Simulation summary

crystal; symmetry; system; theory; remark; result
Pb2CdS3(100); Imm2; 10.6-Å-thick slab; HISS; -; ionization energy 4.95 eV
Fe6Co2PdPtNi2; Cm; -; PET-OMat-S (machine-learned potential); -; "transverse elastic wave velocity in the polycrystal 2.522 km s⁻¹; Debye temperature (elastic) 365.4 K"
HfZr2N(100); Cmc2_1; 8.0-Å-thick slab; DFT-r2SCAN; -; E_vac − E_F 3.06 eV
vanadium diboride; P-3m1; F_B, 1 out of 36; DFT-r2SCAN; -; electronic DOS in a window of about ±0.4 eV centered on the Fermi energy 0.394 states/eV per atom
Y3Ag2Al7; C2/m; Ga substituting for Al (6-fold site), 1 in 21; DFT-HSE06; doubtful: it includes the strain energy of another functional's geometry; ΔE_sub -0.05 eV
ZrRhAs; P-62m; -; PET-OMat-S (machine-learned potential); -; K_0 171 GPa
YScSe2O6F2; Pm; -; DFT-r2SCAN; -; E_f -2.54 eV atom⁻¹
Na3Ba3AsSb2; P-62m; -; BEEF-vdW; -; average electron effective mass 0.19 m0
WMoS2Te2; P2_1/m; -; r2SCAN+D3(BJ); -; electronic DOS in a window of about ±0.4 eV centered on the Fermi energy 0.288 states/eV per atom
Cs3Ag2Cl3Br2; Fmmm; Te_Cl (next to 6 Cs), 1 out of 9; DFT-r2SCAN; -; net magnetic moment of the simulation cell (spin only) 1 Bohr magnetons
WMo3S4Se4; Pmm2; neutral Se_Mo (site 1 of 3), pure-element reservoirs, 24-atom supercell; DFT-HSE06; doubtful: it includes the strain energy of another functional's geometry; formation energy E_f 6.50 eV
Cd2Zn2Se3Te; C2; As_Te, 1 out of 4; BEEF-vdW; -; ΔE_sub 1.49 eV